DFT results

| Crystal | Case | Method | Remark | Result |
|---|---|---|---|---|
| clean (0001) facet of Ru | reaction [C6H9]* + RuO4 → [C6H9]O2RuO2* at a full inhibitor layer of 1-hexyne (bound by BuCCH → C6H9* + ½ H2; 6.3 per nm²), less one molecule per cell,, 1.57 nm² supercell | optB88-vdW//r²SCAN+rVV10 | not checked against measurements; the top may be a constrained point on the way into the layer | transition-state energy relative to the separated reactants -0.63 eV |
| β-Si3N4(0001) with 6.0 OH and 6.0 NH per nm², carrying the product of O-H* + Mo(MeCp)(CO)2(NO) → O-Mo(CO)2(NO)* + MeCpH | reaction Mo(CO)2(NO)* + H2 → Mo(CO)(NO)(H2)* + CO, 1.50 nm² supercell | ωB97M-V//r²SCAN+rVV10 | not checked against measurements; a higher saddle may lie on the way; the precursor's own reaction is doubtful; the saddle may be that of another motion; the slab has a lower form | activation barrier from the adsorbed state 1.02 eV; transition-state energy relative to the separated reactants 0.69 eV |
| amorphous Al2O3 surface bearing 7.2 OH groups per nm² | reaction [C8H17O3P]H* + MoO2Cl2 → [C8H17O3P]MoO2Cl* + HCl at a full inhibitor layer of octylphosphonic acid (bound by OctPO3H2 → OctPO3H2*; 4.5 per nm²), less one molecule per cell,, 1.11 nm² surface unit cell, gas-phase pressure of 10 Pa | transition-state theory on optB88-vdW//r²SCAN+rVV10 | not checked against measurements; from a constrained structure, not a true saddle; one patch of a glass that a learned potential made; the products lie above the transition state; the reference layer relaxed to a lower form; the slab has a lower form; with estimated vibrations | Arrhenius activation energy at 400 °C, relative to the adsorbed state 0.51 eV; log10 k_fwd (k_fwd in s⁻¹, adsorbed reactant) at 400 °C 9.4; log10 of the fraction of impinging molecules that react at 400 °C -3.4 |
| bare Cu(100) | tetrakis(dimethylamido)hafnium adsorbed on a full inhibitor layer of aniline (bound by aniline → C6H6N* + ½ H2; 3.9 per nm²), less one molecule per cell,, 1.01 nm² cell | transition-state theory on optB88-vdW//r²SCAN+rVV10 | not checked against measurements; with estimated vibrations | Arrhenius activation energy Ea,des for desorption of the intact molecule, T = 250 °C 1.22 eV; log10 k_des (k_des in s⁻¹) for desorption of the intact molecule at 150 °C 4.6; log10 k_des (k_des in s⁻¹) for desorption of the intact molecule at 250 °C 7.4; log10 k_des (k_des in s⁻¹) for desorption of the intact molecule at 350 °C 9.2 |
| amorphous HfO2 surface bearing 6.7 OH groups per nm² | reaction [C4H10O3Si]H* + HfCl4 → [C4H10O3Si]HfCl3* + HCl at a full inhibitor layer of butyltrihydroxysilane (bound by Si(nBu)(OH)3 + OH* → SiC4H11O3* + H2O; 4.2 per nm²), less one molecule per cell,, 1.19 nm² supercell | ωB97M-V//r²SCAN+rVV10 | not checked against measurements; one patch of a glass that a learned potential made; the reference layer relaxed to a lower form | overall reaction energy, separated reactants to separated products -0.21 eV |
| bare TiN(100) surface | (1,3-cyclohexadiene)(p-cymene)ruthenium adsorbed on a full inhibitor layer of acetic acid (bound by AcOH → C2H3O2* + ½ H2; 5.6 per nm²), 1.78 nm² surface unit cell, gas-phase pressure of 10 Pa | transition-state theory on rev-vdW-DF2//r²SCAN+rVV10 | not checked against measurements; with estimated vibrations | log10 of the equilibrium fractional coverage by the intact molecule at 250 °C, ignoring reactions -11.1 |
| amorphous SiO2 with 4.1 OH per nm² | reaction [C2H3O2]* + RuCpEt(CO)2 → [C2H3O2]Ru(C5H5)Et(CO)* + CO (RuCpEt(CO)2 = dicarbonyl(cyclopentadienyl)(ethyl)ruthenium) at a full inhibitor layer of acetic acid (bound by AcOH + OH* → C2H3O2* + H2O; 3.4 per nm²), less one molecule per cell,, 1.45 nm² cell, gas at 10 Pa | transition-state theory on optB88-vdW//r²SCAN+rVV10 | not checked against measurements; an unconfirmed saddle; one patch of a glass that a learned potential made; the slab has a lower form; with estimated vibrations | log₁₀ of the net reaction rate per surface site (s⁻¹) at 150 °C, side reactions ignored -18.6; log₁₀ of the net reaction rate per surface site (s⁻¹) at 250 °C, side reactions ignored -15.3; log₁₀ of the net reaction rate per surface site (s⁻¹) at 350 °C, side reactions ignored -13.0 |
| OH-terminated a-MoO3 (4.1 OH/nm²) as a model for molybdenum native oxide | reaction O-H* + MoO2Cl2 → O-MoO2Cl* + HCl at a full inhibitor layer of bis(dimethylamino)dimethylsilane (bound by SiMe2(NMe2)2 + H* → SiC4H12N* + C2H7N; 2.0 per nm²), less one molecule per cell,, 1.46 nm² surface unit cell, gas-phase pressure of 10 Pa | transition-state theory on optB88-vdW//r²SCAN+rVV10 | not checked against measurements; one patch of a glass that a learned potential made; with estimated vibrations | log₁₀ of the net reaction rate per surface site (s⁻¹) at 250 °C, side reactions ignored 3.2; log₁₀ of the net reaction rate per surface site (s⁻¹) at 400 °C, side reactions ignored 2.4; log₁₀ of the net reaction rate per surface site (s⁻¹) at 550 °C, side reactions ignored 1.9 |